Computed values

Calculations on TiCo<sub>2</sub>Al<sub>3</sub> in P-3m1 with GGA-PBE yield a magnetic moment per atom of 0.18 μB/atom. With MS2, we obtain for dipraseodymium trioxide in P-3m1 (+0.5% uniaxial deformation along [0001]) a magnetic moment per atom of 0.80 μB/atom. Calculations on CaCrP in I4<sub>1</sub>md with GGA-PBE yield a magnetic moment per atom of 0.00 μB/atom. Calculations on lacunar spinel Mo<sub>4</sub>AlS<sub>8</sub> in F-43m with GGA-PBE yield a magnetic moment per atom of 0.00 μB/atom. With vdW-DF-cx, we obtain for L12 Ni<sub>3</sub>Pt a magnetic moment per atom of 0.57 μB/atom. When Ni3Pt (Pm-3m) is measured, the saturation moment per atom is 0.38 μB (Cu3Au type (L1_2), ordered, annealed, ordered; extrapolated to 0 K). With TPSS, we obtain for RhCo<sub>6</sub>Ni in Pm a magnetic moment per atom of 1.43 μB/atom. With r2SCAN meta-GGA, we obtain for NaLaCrO<sub>4</sub> in P4/nmm a magnetic moment per atom of 0.29 μB/atom. With GGA-PBE, we obtain for MgNiCr<sub>4</sub>O<sub>8</sub> in F-43m (+2.4% biaxial strain parallel to (111)) a magnetic moment per atom of 0.88 μB/atom. With HSE06 hybrid DFT, we obtain for Mn<sub>2</sub>STe in Pm a magnetic moment per atom of 0.00 μB/atom. Calculations on TiCrB in P-62m with rev-vdW-DF2 yield a magnetic moment per atom of 0.23 μB/atom. With vdW-DF-cx, we obtain for hematite (diiron trioxide) (in the ferromagnetic phase) a magnetic moment per atom of 0.40 μB/atom. When Fe2O3 (α (hematite), R-3c) is measured, the saturation moment per atom is 0.002 μB (in a saturating field, along perpendicular to [111], weak ferromagnetic moment of canted antiferromagnet). With GGA-PBEsol, we obtain for CoAg in R-3m (uniaxial ε_[0001] = +2.25%, ε<sub>⊥</sub> = 0) a magnetic moment per atom of 0.86 μB/atom.